- w-AlN:Sc with Sc at 41.7% of cation sites, located in every other (0001) cation plane, variable-cell relaxation to zero stress, Al28Sc20N48 supercell: GGA-PBEsol (remark: the same calculation in r2SCAN+rVV10 missed its lab check) thickness coupling coefficient kt² 17.8 %
- an adlayer of acac on Ni/Si-terminated NiSi(010) (axes b < a < c), 1.73 nm² cell, acac: acetylacetonate: optB88-vdW//rev-vdW-DF2 (remark: not checked against measurements) adsorbate formation energy, averaged over all adsorbates at 0.6/nm², with respect to CH4(g), H2O(g) and H2(g) 2.37 eV, adsorbate formation energy, averaged over all adsorbates at 1.2/nm², with respect to CH4(g), H2O(g) and H2(g) 2.39 eV, adsorbate formation energy, averaged over all adsorbates at 1.7/nm², with respect to CH4(g), H2O(g) and H2(g) 2.47 eV, adsorbate formation energy, averaged over all adsorbates at 2.3/nm², with respect to CH4(g), H2O(g) and H2(g) 2.56 eV, adsorbate formation energy, averaged over all adsorbates at 2.9/nm², with respect to CH4(g), H2O(g) and H2(g) 2.99 eV, adsorbate formation energy, averaged over all adsorbates at 3.5/nm², with respect to CH4(g), H2O(g) and H2(g) 3.33 eV
- neutral H atom interacting with a neutral Ti atom in vacuum, energies in the center-of-mass system, collision at zero impact parameter, lowest state found: scalar-relativistic CCSD(T) (remark: not checked against measurements) internuclear separation at closest approach for E = 1 eV 1.187 Å, internuclear separation at closest approach for E = 3 eV 1.074 Å, internuclear separation at closest approach for E = 10 eV 0.866 Å, internuclear separation at closest approach for E = 30 eV 0.647 Å, internuclear separation at closest approach for E = 100 eV 0.4384 Å, internuclear separation at closest approach for E = 300 eV 0.2787 Å
- In(OH)F(H2O)–NHIn(OH)2(H2O) + H3O⁺(aq) (In–N acid hydrolysis, InN cluster model), extra explicit H2O: 3, etchant: 1 mol/L, reaction type: hydrolysis: ωB97M-V/SMD//B3LYP-D4 (remark: this method missed its lab check; the change with temperature is unreliable; the metal has fewer neighbors than in many solids, so may react far more easily than its film; the metal may hold too few waters; ωB97M-V's barriers on metals are below measured ones; forms with a further bridge, which can be much lower, were left out) free energy of activation ΔG_act (80 °C, max. rise from reactants or any prior minimum) 76.4 kJ mol⁻¹, log10 of the Eyring rate constant per bond (s⁻¹) at 80 °C and 1 M etchant 1.6, free energy of activation ΔG_act (160 °C, max. rise from reactants or any prior minimum) 77.6 kJ mol⁻¹, log10 of the Eyring rate constant per bond (s⁻¹) at 160 °C and 1 M etchant 3.6